r2SCAN+rVV10 gives monoclinic TlTbP2Se6 (P21) a phonon free energy at 50 K of 31 meV atom⁻¹, a phonon free energy at 100 K of 24 meV atom⁻¹, a phonon free energy at 200 K of 0.0 meV atom⁻¹, a phonon free energy at 298 K of -35 meV atom⁻¹, a phonon free energy at 600 K of -184 meV atom⁻¹ and a phonon free energy at 1000 K of -440 meV atom⁻¹.
r2SCAN and r2SCAN+rVV10 predicts that Ge2SiS4 (P21/c) has a static relative permittivity of 12.